{"formula": "hydroxylated monoclinic HfO2(-111) with terminal and bridging OH densities of 2.3 and 2.3 nm⁻² respectively", "case": "band of the bend of OH bonded to two Hf (the higher in wavenumber of 2 such; 2 modes per cell) at the reacting site before the step O-H* + MoF6 → O-MoF5* + HF, 1.3 nm² per periodic cell", "xc": "rev-vdW-DF2", "remark": "such values missed their lab check in r2SCAN+rVV10; other bonds also changed, which the equation doesn't show", "intensity-weighted band centre (harmonic) [cm-1]": 1074}
{"formula": "α-Al2O3", "sg": "R-3c", "case": "hafnium-for-aluminum substitution next to a zirconium-for-aluminum substitution, charge +1, spin 1/2, about C3 symmetry, nucleus: O with 3 Al at 1.84 to 1.99 Å and 1 Zr at 2.02 Å, 2.02 Å from the atom with the most spin, mean of 3 alike", "xc": "DD-PBE0 on HSE06 geometries", "isotropic hyperfine parameter a for ¹⁷O [MHz]": -2.54, "¹⁷O anisotropic HFCC A_aniso (A∥ = A_iso + 2A_aniso) [MHz]": -2.43, "spin density integrated over the atom's Voronoi cell [electrons]": 0.022}
{"formula": "SiO2/4H-SiC structure with polar interfaces", "case": "added S atom (bonded to 1 H at 1.34 Å and 2 Si at 2.27 to 2.42 Å; 1.3 Å into the amorphous SiO2 from the interface at the Si face (0001) of 4H-SiC) at a Si dangling bond (backed by three C) with added SH (charge 0; 0.8 Å into the amorphous SiO2 from the interface at the Si face (0001) of 4H-SiC) in a stack", "xc": "PBEsol ΔSCF on HSE06 geometries", "remark": "atoms' shifts narrowly missed their lab check; one small model of the interface", "S 2p3/2 core-electron binding energy (CEBE) from the 4H-SiC VBM, with one-line calibration to experiment [eV]": 161.88}
{"formula": "the aqueous cleavage of the Si-O bond of SiF-O at a corner of the cube Si8O12, whose other corners bear H (a cluster model of SiO2) by HF2⁻", "case": "3 further explicit waters, etchant at 1 mol/L, associative path", "xc": "ωB97M-V/SMD//B3LYP-D4", "remark": "this method missed its lab check", "Gibbs free energy barrier at 25 °C (largest rise from the reactants or any preceding minimum) [kJ/mol]": 41.8, "log10 of the Eyring rate constant per bond (s⁻¹) at 25 °C and 1 M etchant": 5.5, "base-10 logarithm of the second-order rate constant per bond in L/(mol·s) from the Eyring equation at 25 °C and infinite dilution": 5.5}
{"formula": "α-cristobalite SiO2(101) with 4.9 single silanols per nm²", "case": "band of the Si-O stretch of OH bonded to Si (the lower in wavenumber of 2 such; one mode per cell) at the reacting site after the step Zn-O-H* + Hf(NMe2)4 → Zn-O-Hf(NMe2)3* + HNMe2 (earlier: ZnMe2 binds at O-H and loses Me as CH4, then H2O replaces the grafted group's Me with OH, releasing CH4), 1.6 nm² cell", "xc": "DFT (PBEsol)", "remark": "the product may have lower forms", "mean length of the bonds involved in the stretch [Å]": 1.639}
{"formula": "structurally amorphous W72Si18C10", "case": "rapidly cooled from the liquid state", "xc": "LDA on PBEsol geometries", "remark": "a learned potential made the glass", "N(EF) [states/(eV atom)]": 0.56}
{"formula": "zinc blende GaAs", "case": "arsenic-on-gallium antisite defect next to a boron-for-gallium substitution, charge 0, Cs symmetry, local vibrational mode: the highest of 3", "xc": "DFT (r2SCAN)", "harmonic frequency ω [cm-1]": 521, "ω_harm (64-site cell, 1 k-point) [cm-1]": 546, "harmonic LVM frequency for ¹⁰B instead of ¹¹B at the defect B site [cm-1]": 545}
{"formula": "bulk InF3", "sg": "R-3c", "case": "etch reaction InF3(s) + 2 iPrOH(g) → InF(OiPr)2(g) + 2 HF(g)", "xc": "RPBE//r2SCAN+rVV10", "remark": "only r2SCAN+rVV10 has a lab check's verdict", "overall reaction energy, normalized per atom removed [eV]": 2.62}
{"formula": "gaseous SbCl3(NHMe2)⁻", "case": "doublet, anion of: trichloro(dimethylamine)antimony", "xc": "ωB97X-D3(BJ)", "zero point energy (ZPE) [eV]": 2.640}
{"formula": "bare GaN(10-10)", "case": "surface Ga atom (bonded to 3 N, and to Cl of the adsorbate; level with the adsorbate-free surface's top heavy atom; one of 2 alike) beside intact adsorbed AlCl3, coverage 1.01 per nm²", "xc": "PBEsol ΔSCF on r2SCAN+rVV10 geometries", "remark": "its lab check passed, but had no case like this; at best metastable, as a reacted form is lower", "Ga 2p3/2 chemical shift referenced to the substrate's own Ga 2p3/2 line [eV]": 0.28}
{"formula": "gas-phase ligand exchange Rh(acac)(cod) + AlCl3 → Rh(cod)Cl + Al(acac)Cl2", "case": "acac: acetylacetonate, cod: 1,5-cyclooctadiene", "xc": "PBE0-D3(BJ)//ωB97X-D3(BJ)", "remark": "not checked against measurements; a lower saddle may exist; a far lower saddle may exist", "enthalpy of the singlet transition state for step 1 of 2 relative to the separated reactants at 298 K [kJ/mol]": -38.6}
{"formula": "HfSiO4", "sg": "I4_1/amd", "case": "aluminum-for-silicon substitution next to a titanium-for-hafnium substitution, charge 0, spin 1/2, about Cs symmetry, nucleus: Si with 4 O at 1.61 to 1.64 Å, 3.88 Å from the atom with the most spin", "xc": "hybrid DFT (HSE06)", "remark": "the isotropic part lacks core polarization", "weakest principal silicon-29 hyperfine coupling [MHz]": 0.81, "middle principal silicon-29 HFC value by magnitude [MHz]": 1.42, "largest-magnitude principal value of the ²⁹Si hyperfine tensor [MHz]": 1.52}
{"formula": "the aqueous equilibrium [CeCl2(H2O)6]²⁺ ⇌ [CeCl2(OH)(H2O)4]⁺ + H2O + H⁺", "xc": "PBE0-D3(BJ)/SMD//B3LYP-D4 with no outer waters and a literature proton hydration energy", "remark": "the same calculation in ωB97M-V/SMD missed its lab check; the method's mean absolute error on like measurements is 4.1 log units", "−log Ka at 25 °C": -5.5}
{"formula": "N(CH3)4⁺-assisted Si–Ge cleavage by aqueous OH⁻ in the SiH2(OH)-GeH3 model of SiGe", "case": "3 additional explicit water molecules, 1 M preassociated etchant, associative pathway", "xc": "LC-ωPBE-D3(BJ)/SMD//B3LYP-D4", "remark": "this method missed its lab check; ωB97M-V's barriers for Ge and SiGe are far above those from measured etch rates", "Gibbs free energy barrier at 25 °C (largest rise from the reactants or any preceding minimum) [kJ/mol]": 49.2, "log10 k (Eyring, per bond, k in s⁻¹, 25 °C, 1 M preassociated etchant)": 4.2}
{"formula": "a-InZnO (In:Zn = 5:1)", "case": "O atom (bonded to 4 In; 2.62 Å from the defect) at interstitial H (charge -1; as H on metal; nearest metals In at 1.9 Å, In at 2.0 Å, In at 2.8 Å, Zn at 3.0 Å and In at 3.2 Å)", "xc": "DFT (r2SCAN)", "remark": "such values missed their lab check; a learned potential made the glass; usually not the lowest form at this charge; includes a lasting rearrangement of the glass", "¹⁷O quadrupole coupling C_Q (eQV_zz/h) [MHz]": 2.64, "quadrupolar asymmetry parameter ηQ": 0.49}
{"formula": "OH-terminated m-ZrO2(-111) (4.5 bridging OH nm⁻²)", "case": "O atom (bonded to C, and to Zr of the surface) of intact adsorbed EtCOOH, adsorption density 0.75 nm⁻²", "xc": "r2SCAN ΔSCF on r2SCAN+rVV10 geometries", "remark": "its lab check passed, but had no case like this; at best metastable, as a reacted form is lower; a bond of the surface opens", "O 1s BE (vs. E_vac of the adsorbate-free surface, one-point calibration to experiment) [eV]": 536.77, "O 1s chemical shift referenced to the substrate's own O 1s line [eV]": 2.11, "initial-state contribution to the O 1s core-level shift relative to the substrate peak [eV]": 0.80, "relaxation contribution to the O 1s chemical shift with respect to the substrate peak [eV]": 1.31}
{"formula": "a-GaZnO (Ga:Zn = 5:1)", "case": "Ga atom (bonded to 4 O at 1.85 to 1.87 Å), melt-quench model no. 5, without defects", "xc": "LAK on r2SCAN geometries", "remark": "such values missed their lab check; a learned potential made the glass", "C_Q(⁷¹Ga) [MHz]": -17.0}
{"formula": "perovskite BaTiO3 with 4 Bi for Ba and 4 Sc for Ti in 8 formula units", "case": "one quasi-random cell, stress-free, space group Cc", "xc": "r2SCAN+rVV10", "remark": "not checked against measurements", "effective coordination number (ECoN) of Bi": 4.8, "maximum displacement d_max of Bi from its ideal site [Å]": 0.76, "average Ti bond length [Å]": 1.911, "smallest nearest-neighbor distance around Ti [Å]": 1.773, "effective coordination number (ECoN) of Ti": 4.6, "maximum displacement d_max of Ti from its ideal site [Å]": 0.32}
{"formula": "rutile-type GeO2(110) slab with 1.9 HF per nm² adsorbed on its originally bare surface", "case": "1.07 nm² slab cell", "xc": "HSE06//r2SCAN+rVV10", "remark": "sensitive to the slab's thickness", "Ev of the slab's upper half relative to E_vac [eV]": -8.99, "lowest unoccupied state in the upper half of the slab, referenced to the vacuum level [eV]": -4.75}
{"formula": "amorphous In-Zn oxide (In:Zn = 2:1)", "case": "In atom (bonded to 5 O; 3.37 Å from the defect) at an O vacancy holding one H (charge -1; as H on metal; the missing O was bonded to 3 In; nearest metals In at 1.7 Å, In at 1.9 Å, In at 2.2 Å, In at 3.3 Å and In at 3.7 Å)", "xc": "DFT (r2SCAN)", "remark": "not checked against measurements; a learned potential made the glass; it may ionize in a larger cell; metals trap two of the electrons, and in HSE06 such forms are almost never as stable as charge +1; without the cell's charged background, about 0.2 eV higher per unit of positive charge; with the core hole its sign may differ", "In 1s binding energy shift without final-state effects, relative to the In average in the defect-free film [eV]": 0.26, "defect-induced initial-state shift in the In 1s binding energy of the same atom [eV]": 0.25}
{"formula": "ruthenium", "sg": "#194", "case": "defect pair of titanium and off-center chlorine, each replacing one ruthenium atom,, supercell of 96 sites, pair distance 3.71 Å, ideal sites 4.27 Å apart, 3 shared host neighbours, Cl with 3 neighbouring Ru", "xc": "PBEsol on rescaled r2SCAN geometries", "remark": "the same calculation in r2SCAN missed its lab check on indium's pairs in Cu and Ag; may include binding to the vacancy beside Cl", "binding energy (positive for attraction) [eV]": -0.026}
{"formula": "Al", "sg": "Fm-3m", "case": "vacancy-trapped iodine, nearest neighbors of I: 12 Al", "xc": "RPBE on rescaled r2SCAN geometries", "remark": "not checked against measurements; the small cell strains the interstitial, raising its energy", "ZPE-uncorrected E_bind(I_i–vacancy) with attraction taken as positive [eV]": 3.31, "Eb(I–vacancy) for interstitial I (positive = bound, incl. r²SCAN ZPE) [eV]": 3.31}
{"formula": "wurtzite AlN", "sg": "P63mc", "case": "Al on N's site, net spin 3 μB at charge +1 and 2 μB at charge 0", "xc": "DFT (r2SCAN)", "generalized coordinate change ΔQ, charge states +1/0 [amu^½ Å]": 2.12, "largest shift in atomic position between the relaxed +1 and 0 charge states [Å]": 0.27}
{"formula": "amorphous In-Ga oxide (In:Ga = 1:5)", "case": "O atom (bonded to 2 Ga at 1.78 to 1.79 Å), defect-free, quenched sample 6", "xc": "LAK on r2SCAN geometries", "remark": "such values missed their lab check; a learned potential made the glass", "¹⁷O quadrupole coupling C_Q (eQV_zz/h) [MHz]": -4.53}
{"formula": "initially bare tetragonal SrTiO3(001), TiO2-ended, after adsorbing 9.9 HCl per nm²", "case": "1.21 nm² cell", "xc": "r2SCAN+rVV10", "remark": "a rebuilt layer, which a real surface needn't reach", "mean Bader charge of lifted surface Sr bonded to 5 Cl from the added atoms, before modification [e]": 1.62, "average Bader atomic charge after the modification, for lifted surface Sr bonded to 5 of the added Cl [e]": 1.64, "d_avg of uncleaved strontium–oxygen back bonds before the surface is modified (surface Sr subsequently raised and coordinated by 5 added Cl) [Å]": 2.678, "average post-modification Sr–O bond distance over the unbroken backbonds of lifted surface Sr coordinated to 5 added Cl [Å]": 2.946}
{"formula": "hafnium zirconium oxide (HfZrO4)", "sg": "Pc", "case": "lanthanum-for-zirconium substitution next to a tantalum-for-hafnium substitution, polar orthorhombic phase, Hf and Zr in alternate (001) planes, charge +1, spin 1/2, about C1 symmetry, nucleus: Zr with 7 O at 2.02 to 2.27 Å, 2.12 Å from the atom with the most spin", "xc": "hybrid DFT (HSE06)", "remark": "a lower, rearranged state exists; the isotropic part is numerically unsure by about 3 MHz; the isotropic part lacks core polarization", "a_iso(⁹¹Zr) [MHz]": 16.1}
{"formula": "a single Si adatom on bare RuO2(110)", "xc": "rev-vdW-DF2", "nearest O neighbor distance at the minimum-energy binding site [Å]": 1.71, "vertical adatom height in the most favourable adsorption site, referenced to the clean surface's outermost atom [Å]": 1.41, "net atomic charge from Bader analysis at the most stable site [e]": 1.60, "absolute Hirshfeld spin moment of the adatom at its most stable site [μB]": 0.01}
{"formula": "polar orthorhombic (Pca21) HfO2 with Sc on 6.25% of the cation sites and compensating vacancies on 1.56% of the O sites", "case": "clamped to the polar phase's (111) plane at -3% biaxial strain, in its own lowest orientation, one quasi-random Hf30Sc2O63 cell", "xc": "HSE06 on r2SCAN+rVV10 geometries", "remark": "not checked against measurements", "energy relative to the polar orthorhombic Pca2_1 film [meV per formula unit]": -1.7}
{"formula": "single Zn atom on freestanding monolayer 1H-MoTe2 with an O_Te substitutional defect in the upper face", "xc": "r2SCAN+rVV10", "remark": "not checked against measurements; assumes that the spin changes freely", "ΔE‡ for downward passage through the sheet, relative to the landing site on the upper face [eV]": 2.26, "crossing barrier from the lower face to the upper face, with the landed adatom as initial state [eV]": 1.88}
{"formula": "a-InZnO (In:Zn = 1:3)", "case": "In atom (bonded to 4 O; 2.80 Å from the defect) at interstitial H (charge -1; as a hydroxyl; nearest metals Zn at 2.3 Å, Zn at 2.4 Å, Zn at 2.4 Å, In at 2.7 Å and Zn at 2.8 Å)", "xc": "DFT (r2SCAN)", "remark": "such values missed their lab check, which had only other elements; a learned potential made the glass; it may ionize in a larger cell; metals trap two of the electrons, and in HSE06 such forms are almost never as stable as charge +1; includes a lasting rearrangement of the glass; the sign means little, as η is near 1", "C_Q(¹¹⁵In) [MHz]": -162, "quadrupolar asymmetry parameter ηQ": 0.94}
{"formula": "hydrogen-terminated Ge(001)-2×1 surface", "case": "reaction AsH3(g) + H* → AsH2* + H2(g) (exchange with a surface group; the two bonds swap partners) at a surface Ge atom, in-plane supercell area 2.56 nm²", "xc": "ωB97M-V//r2SCAN+rVV10 with a CCSD(T) cluster correction", "remark": "not checked against measurements", "adsorption energy prior to reaction, negative for binding [eV]": -0.27, "reaction energy from separated reactants to separated products [eV]": -0.50, "reaction energy from separated reactants to adsorbed products, before desorption [eV]": -0.53, "desorption energy of the volatile product [eV]": 0.04}
{"formula": "individual Sb atom on the (100) surface of Ir", "xc": "transition-state theory on r2SCAN+rVV10", "remark": "this method missed its lab check on barriers", "hop frequency per pathway in the easiest direction at 25 °C [s⁻¹]": 3.3e-07, "hop frequency per pathway in the easiest direction at 100 °C [s⁻¹]": 0.0021, "hop frequency per pathway in the easiest direction at 250 °C [s⁻¹]": 44, "hop frequency per pathway in the easiest direction at 400 °C [s⁻¹]": 11000}